First-principles data

HSE06 (relaxed in HSE06) gives F on O's site in amorphous In-Ga-Zn oxide (In:Ga:Zn = 5:1:6) (at an O site originally bonded to Ga at 1.90 Å, Zn at 1.97 Å, In at 2.11 Å, Zn at 2.12 Å) (remark: a learned potential made the glass; not checked against measurements; one site in one model; includes a lasting rearrangement of the glass) a (+1/-1) charge transition level below the CBM of -1.18 eV.